Simulation summary

formula & space group & theory & result \\
\hline
W₃Mo₉Ge₄ & Pm & r²SCAN & electrons per atom (filled shells, Ge 4p) 2.9; band centre from the Fermi level (filled shells, Ge 4p) -4.68 eV \\
BeCdGe2P4 & I-4 & r²SCAN & electrons per atom (filled shells, Cd 4d) 9.9; band centre from the valence band top (filled shells, Cd 4d) -8.40 eV; electrons per atom (filled shells, Ge 4s) 1.3; band centre from the valence band top (filled shells, Ge 4s) -9.77 eV; electrons per atom (filled shells, Ge 4p) 2.4; electrons per atom (filled shells, P 3p) 3.8 \\
Hf3NbC4 & Cmmm & r²SCAN & electrons per atom (filled shells, Hf 5d) 2.8; electrons per atom (filled shells, Nb 4d) 3.8; electrons per atom (filled shells, C 2p) 3.3; band centre from the Fermi level (filled shells, C 2p) -3.56 eV \\
Na₂Zn(CO₃)₂ & R-3 & r²SCAN & electrons per atom (filled shells, Zn 3d) 10; band centre from the valence band top (filled shells, Zn 3d) -4.09 eV; electrons per atom (filled shells, C 2p) 1.4; band centre from the valence band top (filled shells, C 2p) -6.13 eV; electrons per atom (filled shells, O 2p) 4.9; band centre from the valence band top (filled shells, O 2p) -3.21 eV \\
Tl2YNpO6 & Fm-3m & r²SCAN & electrons per atom (filled shells, Np 6d) 1.8; band centre from the valence band top (filled shells, Np 6d) -4.35 eV; electrons per atom (filled shells, Np 5f) 3.5; band centre from the valence band top (filled shells, Np 5f) -2.82 eV; electrons per atom (filled shells, O 2p) 4.6; band centre from the valence band top (filled shells, O 2p) -2.71 eV \\
Sc3RuCu2 & P4/mmm & r²SCAN & electrons per atom (filled shells, Sc 3d) 1.9; band centre from the Fermi level (filled shells, Sc 3d) -1.99 eV; electrons per atom (filled shells, Ru 4d) 7.6; band centre from the Fermi level (filled shells, Ru 4d) -2.09 eV; electrons per atom (filled shells, Cu 3d) 9.7; band centre from the Fermi level (filled shells, Cu 3d) -3.36 eV \\
Hf₃Rh₅ & Pbam & r²SCAN & electrons per atom (filled shells, Hf 5d) 2.8; band centre from the Fermi level (filled shells, Hf 5d) -3.13 eV; electrons per atom (filled shells, Rh 4d) 8.3; band centre from the Fermi level (filled shells, Rh 4d) -2.79 eV \\
La2RuPdC & P4/mmm & r²SCAN & electrons per atom (filled shells, Pd 4d) 9.3; band centre from the Fermi level (filled shells, Pd 4d) -2.60 eV; electrons per atom (filled shells, C 2p) 3.1; band centre from the Fermi level (filled shells, C 2p) -3.02 eV \\
Ca₂Au & C2/m & r²SCAN & electrons per atom (filled shells, Au 5d) 9.8; band centre from the Fermi level (filled shells, Au 5d) -4.88 eV \\
MoCrNiRh & Pmmm & r²SCAN & electrons per atom (filled shells, Mo 4d) 5.3; band centre from the Fermi level (filled shells, Mo 4d) -2.96 eV; electrons per atom (filled shells, Cr 3d) 5.0; band centre from the Fermi level (filled shells, Cr 3d) -2.15 eV; electrons per atom (filled shells, Ni 3d) 8.7; band centre from the Fermi level (filled shells, Ni 3d) -2.28 eV \\
LaIrAs & P63/mmc & r²SCAN & electrons per atom (filled shells, As 4s) 1.5; band centre from the Fermi level (filled shells, As 4s) -11.57 eV; electrons per atom (filled shells, As 4p) 3.6; band centre from the Fermi level (filled shells, As 4p) -3.78 eV \\
La₂VIr₄Si₃ & P-4m2 & r²SCAN & electrons per atom (filled shells, Ir 5d) 8.0; band centre from the Fermi level (filled shells, Ir 5d) -3.37 eV; electrons per atom (filled shells, Si 3p) 2.8; band centre from the Fermi level (filled shells, Si 3p) -4.06 eV \\
K₃Mg₂PuCl₉ & P-3m1 & r2SCAN+U & electrons per atom (filled shells, K 3p) 5.9; band centre from the valence band top (filled shells, K 3p) -16.51 eV; electrons per atom (filled shells, Pu 6d) 1.0; band centre from the valence band top (filled shells, Pu 6d) -6.24 eV; electrons per atom (filled shells, Pu 5f) 6.0; band centre from the valence band top (filled shells, Pu 5f) -0.39 eV \\
LaNiCu₂Zn & Imm2 & r²SCAN & electrons per atom (filled shells, Cu 3d) 9.8; band centre from the Fermi level (filled shells, Cu 3d) -3.15 eV; electrons per atom (filled shells, Zn 3d) 10; band centre from the Fermi level (filled shells, Zn 3d) -7.38 eV \\
MgTiNi₂Bi₂ & I-42d & r²SCAN & electrons per atom (filled shells, Bi 6p) 4.0; band centre from the valence band top (filled shells, Bi 6p) -3.65 eV \\
Sr₂Pt₃Sn & R-3m & r²SCAN & electrons per atom (filled shells, Pt 5d) 9.2; band centre from the Fermi level (filled shells, Pt 5d) -3.21 eV; electrons per atom (filled shells, Sn 5s) 1.5; band centre from the Fermi level (filled shells, Sn 5s) -8.07 eV; electrons per atom (filled shells, Sn 5p) 3.1; band centre from the Fermi level (filled shells, Sn 5p) -3.50 eV \\
Mo₂Sb₂O₁₁ & R-3m & r2SCAN+rVV10 & electrons per atom (filled shells, O 2p) 4.9; band centre from the valence band top (filled shells, O 2p) -2.50 eV \\
RaTeO₃ & P2₁/m & r²SCAN & electrons per atom (filled shells, Te 5s) 1.2; band centre from the valence band top (filled shells, Te 5s) -7.99 eV; electrons per atom (filled shells, Te 5p) 2.0; band centre from the valence band top (filled shells, Te 5p) -3.86 eV; electrons per atom (filled shells, O 2p) 5.1; band centre from the valence band top (filled shells, O 2p) -2.00 eV \\
Hf₂TiB₂ & Immm & r²SCAN & electrons per atom (filled shells, Hf 5d) 3.0; band centre from the Fermi level (filled shells, Hf 5d) -2.28 eV; electrons per atom (filled shells, Ti 3d) 2.8; band centre from the Fermi level (filled shells, Ti 3d) -1.81 eV; electrons per atom (filled shells, B 2p) 2.6; band centre from the Fermi level (filled shells, B 2p) -3.01 eV \\
Tl₃Sc(AsO₄)₂ & P-3m1 & r²SCAN & electrons per atom (filled shells, Tl 6s) 1.9; band centre from the valence band top (filled shells, Tl 6s) -2.56 eV; electrons per atom (filled shells, Tl 6p) 0.5; band centre from the valence band top (filled shells, Tl 6p) -2.75 eV; electrons per atom (filled shells, Sc 3d) 1.2; band centre from the valence band top (filled shells, Sc 3d) -3.37 eV \\
Hf4AuSb & C2/m & r²SCAN & electrons per atom (filled shells, Hf 5d) 3.1; band centre from the Fermi level (filled shells, Hf 5d) -1.93 eV; electrons per atom (filled shells, Au 5d) 9.5; band centre from the Fermi level (filled shells, Au 5d) -5.20 eV; electrons per atom (filled shells, Sb 5s) 1.5; band centre from the Fermi level (filled shells, Sb 5s) -10.48 eV \\
Ho₅Re₂O₁₂ & C2/m & r²SCAN & electrons per atom (filled shells, Ho 5d) 1.2; band centre from the valence band top (filled shells, Ho 5d) -4.60 eV; electrons per atom (filled shells, Re 5d) 4.5; band centre from the valence band top (filled shells, Re 5d) -5.15 eV; electrons per atom (filled shells, O 2p) 4.9; band centre from the valence band top (filled shells, O 2p) -4.44 eV \\
Sc2Zn2Al & P4/mbm & r²SCAN & electrons per atom (filled shells, Sc 3d) 2.0; band centre from the Fermi level (filled shells, Sc 3d) -1.33 eV; electrons per atom (filled shells, Zn 3d) 9.9; band centre from the Fermi level (filled shells, Zn 3d) -7.37 eV; electrons per atom (filled shells, Al 3p) 3.1; band centre from the Fermi level (filled shells, Al 3p) -2.38 eV \\
La4CoRh & C2/m & r²SCAN & electrons per atom (filled shells, Rh 4d) 8.3; band centre from the Fermi level (filled shells, Rh 4d) -2.83 eV \\